Calculated properties

optB88-vdW//rev-vdW-DF2 run on Ta(NH2)Cp(CO)3 adsorbed on N-terminated ε-TaN(10-11) (remark: the same calculation in rev-vdW-DF2 missed its lab check) finished: formation energy (reference states: Ta(s), CH₄(g), H₂O(g), NH₃(g), H₂(g)) = 5.47 eV
optB88-vdW//rev-vdW-DF2 run on CHC adsorbed on the Mo(110) surface precovered with 6.2 × 10^14 O atoms/cm², 1.12 nm² cell (remark: the same calculation in rev-vdW-DF2 missed its lab check on clean surfaces) finished: ΔE_form (ref. CH₄(g) and H₂(g)) = 1.85 eV, change in adsorption energy relative to the clean surface (positive = weaker binding) = 0.74 eV
HSE06 (relaxed in HSE06) run on Cl_O in a-InGaZnO₄ (cooling rate 270 K/ps), at an O site originally bonded to Ga at 1.82 Å, Ga at 1.84 Å, In at 2.31 Å, Fermi level at the conduction band minimum, against ½Cl2 and ½O2 (remark: a learned potential made the glass; not checked against measurements; one site in one model; may include the glass's own relaxation) finished: defect formation energy, q = +1 = 2.63 eV
r²SCAN+rVV10//rev-vdW-DF2 run on Ru(CO) on CO/Ru(0001) at a precoverage of 7.9 CO/nm², 1.02 nm² cell (remark: the same calculation in rev-vdW-DF2 missed its lab check on clean surfaces; an adsorbed state may be short-lived) finished: ΔEf [Ru(s), CH₄(g), H₂O(g), H₂(g) reference] = 3.23 eV, change in adsorption energy relative to the clean surface (positive = weaker binding) = 0.79 eV
r²SCAN+rVV10//rev-vdW-DF2 run on Ti(CH3CH(CH3)O)2 adsorbed on Al-terminated γ-TiAl(110) (remark: the same calculation in rev-vdW-DF2 missed its lab check; the energy of spin polarization is rev-vdW-DF2's; the slab's lower magnetic state isn't used) finished: ΔEf [Ti(s), CH₄(g), H₂O(g), H₂(g) reference] = 0.63 eV
rev-vdW-DF2 run on CHCHCHC(CH)CHC adsorbed on the Rh(111) surface precovered with 3.0 × 10^14 I atoms/cm², 1.01 nm² cell (remark: this method missed its lab check on clean surfaces) finished: ΔE_form (ref. CH₄(g) and H₂(g)) = 7.38 eV, change in adsorption energy relative to the clean surface (positive = weaker binding) = 0.78 eV
optB88-vdW//rev-vdW-DF2 run on CH₂CNCH/Ir(111) (remark: the same calculation in rev-vdW-DF2 missed its lab check) finished: formation energy taking CH₄(g), NH₃(g) and H₂(g) as reference states = 3.54 eV
RPBE//rev-vdW-DF2 run on SiH₂OH(ads) on the mixed Mo–Si termination of tetragonal MoSi₂(110) (remark: the same calculation in rev-vdW-DF2 missed its lab check) finished: formation energy taking H₂O(g), SiH₄(g) and H₂(g) as reference states = -1.13 eV